crystal, space group, theory, remark, highest Γ-point phonon frequency [cm-1]
Pt3Se4Te2, P-3m1, rVV10, without LO-TO splitting, 199